First-principles data

* epsilon-Tm₂S₃: DFT (r2SCAN) rms displacement at 298 K (Tm, c) 0.089 Å, rms displacement at 298 K (Tm, perpendicular to c) 0.087 Å, rms displacement at 298 K (S, c) 0.098 Å, rms displacement at 298 K (S, perpendicular to c) 0.093 Å
* CaLa₂ZrO₆ (R3): DFT (r2SCAN) rms displacement at 298 K (Ca, c) 0.080 Å, rms displacement at 298 K (Ca, perpendicular to c) 0.072 Å, rms displacement at 298 K (La, c) 0.087 Å, rms displacement at 298 K (La, perpendicular to c) 0.074 Å, rms displacement at 298 K (Zr, c) 0.071 Å, rms displacement at 298 K (Zr, perpendicular to c) 0.062 Å